{"formula": "Si2CGe", "sg": "Pmn21", "xc": "DFT-r2SCAN", "remark": "doubtful: it includes the strain energy of another functional's geometry", "heat of formation [eV per atom]": 0.17}
{"formula": "Co1 Ni1 Si2", "sg": "Pmc2_1", "xc": "DFT-r2SCAN", "lattice parameter a [Å]": 3.158, "b-axis length [Å]": 5.749, "unit-cell edge length c [Å]": 5.149}